Relaxed structures from a DFT study of a free-standing 0.79 nm diameter [110] nanowire of TaC (Fm-3m); 14 atoms per repeat

They can include metastable forms, forms that only their symmetry keeps from distorting, and reference structures, such as a clean host or a free molecule. Many lattices were held, and may come from another functional.

A wire (7 C and 7 Ta atoms), relaxed in PBEsol:
14
Lattice="3.1587 0 0 0 18.9 0 0 -9.45 16.3679" pbc="T F F"
C 0 4.46 4.667
Ta 1.579 3.723 5.741
Ta 0 6.208 5.844
C 0 2.512 7.038
C 1.579 5.408 7.006
C 0 7.89 7.012
Ta 1.579 7.14 8.182
Ta 1.579 1.946 8.257
Ta 0 4.481 8.286
C 1.579 3.579 9.563
C 0 6.337 9.58
Ta 0 2.789 10.759
Ta 1.579 5.283 10.762
C 0 4.395 11.879

A wire (7 C and 7 Ta atoms), relaxed in r2SCAN:
14
Lattice="3.1587 0 0 0 18.9 0 0 -9.45 16.3679" pbc="T F F"
C 0 4.461 4.651
Ta 1.579 3.723 5.714
Ta 0 6.221 5.829
C 0 2.49 7.035
C 1.579 5.417 6.99
C 0 7.9 7.005
Ta 1.579 7.156 8.171
Ta 1.579 1.937 8.259
Ta 0 4.481 8.283
C 1.579 3.58 9.574
C 0 6.336 9.593
Ta 0 2.779 10.786
Ta 1.579 5.285 10.785
C 0 4.384 11.901

A wire (7 C and 7 Ta atoms, spin-polarized), relaxed in r2SCAN:
14
Lattice="3.1587 0 0 0 18.9 0 0 -9.45 16.3679" pbc="T F F"
C 0 4.449 4.669
Ta 1.579 3.722 5.723
Ta 0 6.249 5.784
C 1.579 5.424 6.977
C 0 7.897 7.037
C 0 2.502 7.053
Ta 1.579 7.156 8.16
Ta 1.579 1.912 8.255
Ta 0 4.481 8.289
C 1.579 3.579 9.57
C 0 6.308 9.593
Ta 0 2.785 10.783
Ta 1.579 5.297 10.782
C 0 4.387 11.898
